## CuPt-ordered GaAs0.5P0.5
r2SCAN with independent particles and HSE06's gap, where absorption reaches 1 per μm results
photon energy at which absorption reaches 1 per μm: 2.09 eV

## Cd3Se3O10 (P21, No. 4)
r2SCAN with independent particles and HSE06's gap, where absorption reaches 1 per μm results
remark: by direct transitions alone, 0.16 eV above the indirect gap
photon energy at which absorption reaches 1 per μm: 5.13 eV

## InCsBr3 (Fm-3m, No. 225), gap: HSE06, wavelength: 589, thickness: 500
r2SCAN+rVV10 with independent particles and HSE06's gap, where absorption reaches 1 per μm results
remark: by direct transitions alone, 0.75 eV above the indirect gap
photon energy at which absorption reaches 1 per μm: 1.82 eV

## IrSi3As3 (Cm, No. 8), gap: HSE06, wavelength: 589, thickness: 500
r2SCAN+rVV10 with independent particles and HSE06's gap, where absorption reaches 1 per μm results
remark: by direct transitions alone, 0.52 eV above the indirect gap
photon energy at which absorption reaches 1 per μm: 2.07 eV

## AlGaSiO4 (Pna21, No. 33)
r2SCAN with independent particles and HSE06's gap, where absorption reaches 1 per μm results
remark: by direct transitions alone, 0.26 eV above the indirect gap
photon energy at which absorption reaches 1 per μm: 4.05 eV

## Li2AlO2F (P-3m1), gap: HSE06, wavelength: 589, thickness: 500
r2SCAN with independent particles and HSE06's gap, where absorption reaches 1 per μm results
photon energy at which absorption reaches 1 per μm: 8.74 eV

## SbSeBr (antimony selenobromide) (P3m1, No. 156)
r2SCAN+rVV10 with independent particles and r2SCAN+rVV10's gap, where absorption reaches 1 per μm results
remark: by direct transitions alone, 0.11 eV above the indirect gap
photon energy at which absorption reaches 1 per μm: 1.19 eV

## Ca2GeS4 (Pnma)
r2SCAN+rVV10 with independent particles and HSE06's gap, where absorption reaches 1 per μm results
remark: by direct transitions alone, 0.28 eV above the indirect gap
photon energy at which absorption reaches 1 per μm: 4.00 eV